Calculated properties

r²SCAN+rVV10 run on orthorhombic SiS2 [Ibam] finished: enthalpy of formation = -0.75 eV/atom [expt.: formation enthalpy -0.8658 eV/atom (298 K)]
r²SCAN+rVV10 run on trigonal Mg3Ge2Te2 [#164] finished: enthalpy of formation = -0.47 eV/atom
r2SCAN meta-GGA run on tetragonal KSi2P3 [#115] finished: enthalpy of formation = -0.29 eV/atom
r2SCAN meta-GGA run on cubic CoOsAl2 [#225] finished: enthalpy of formation = -0.50 eV/atom
HSE06 hybrid DFT run on tetragonal zinc silicon nitride [#115] finished: enthalpy of formation = -0.77 eV/atom
r2SCAN meta-GGA run on hexagonal NaHf2SnB3 [#187] finished: enthalpy of formation = -0.73 eV/atom
r²SCAN+rVV10 run on trigonal La2TeS2 [#164] finished: enthalpy of formation = -2.34 eV/atom
HSEsol run on SrTh3CN3 [Pm-3m] finished: enthalpy of formation = -1.20 eV/atom